Task: estimate the LDA result for polar orthorhombic (Pca21) Hf0.5Zr0.5O2 with Ge on 6.25% of the cation sites (stress-free, one quasi-random Hf15Zr15Ge2O64 cell) (remark: not checked against measurements).
Answer: theoretical bandgap (counting any defect levels) 3.7 eV

Q: What does HSE06 give for Li/Nb co-substituted wurtzite GaN with cation-site fractions of 16.7% Li and 16.7% Nb (stress-free, one quasi-random Ga32Li8Nb8N48 cell) (remark: this method missed its lab check)?
A: The theoretical bandgap (counting any defect levels) is 1.2 eV.

Q: What does PBEsol give for Be/Sn co-substituted wurtzite AlN with cation-site fractions of 8.33% Be and 8.33% Sn (stress-free, one quasi-random Al40Be4Sn4N48 cell) (remark: the same calculation in HSE06 missed its lab check)?
A: The theoretical bandgap (counting any defect levels) is 2.5 eV.

Task: estimate the HSE06 on r2SCAN+rVV10 geometries result for perovskite SrTiO3 with 6 Ca for Sr in 8 formula units (one quasi-random cell, stress-free, space group P42mc) (remark: not checked against measurements).
Answer: theoretical bandgap 3.9 eV